First-principles data

Nb(110) with 7.3×10¹⁴ F/cm² on its terrace, etch step *NbF2 + *F → NbF3(g) (the Nb is an adatom, and takes F from the terrace), surface unit cell of 1.23 nm² by RPBE//r2SCAN+rVV10 (remark: not checked against measurements; a structure isn't fully relaxed; the open-shell product is less sure) -> desorption energy of the gaseous product from its lowest adsorbed form found 2.09 eV
β-Si3N4(0001) surface with 6.0 NH2/nm² and 6.0 NH/nm², reaction N-Ti(NMe2)3* + NH3 → N-Ti(NH2)(NMe2)2* + HNMe2 (co-reactant's ligand exchange; following N-H* + Ti(NMe2)4 → N-Ti(NMe2)3* + HNMe2; the grafted Ti is bonded to one NH of the surface), surface cell area 1.50 nm² by ωB97M-V//r2SCAN+rVV10 with a CCSD(T) cluster correction (remark: not checked against measurements; includes a rearrangement after desorption) -> product desorption energy -0.17 eV
Si(100)-(2×1), with one NH2 and one H on each dimer, and every NH2 on the same side of the row, etch step (*Si)2(*SiH)Si(NH2) + HF(g) + H2O(g) → (*Si)(*SiH)SiF(NH2) + *SiH + H2O(g) (HF breaking the Si-Si back bond, with H2O as the proton's relay), 1.18 nm² cell by r2SCAN+rVV10 (remark: not checked against measurements; a better way to the gas may need less) -> desorption energy of the gas-phase product 0.37 eV
amorphous SiO2 with an OH coverage of 4.1 nm⁻², etch step (*O)3Si(OH) + H2O(g) + H2O(g) → (*O)2Si(OH)2 + *OH + H2O(g) (H2O breaking the Si-O back bond, with a second H2O as the proton's relay), at one SiO₄ unit with initial-state Si–O distances of 1.59, 1.61, 1.64 and 1.65 Å, lateral cell area 1.45 nm² by ωB97M-V//r2SCAN+rVV10 with a CCSD(T) cluster correction (remark: not checked against measurements; a better way to the gas may need less; one patch of a glass that a learned potential made; one site of one small amorphous model; the surface is metastable, as it has a lower form) -> E_des of the gaseous product 0.68 eV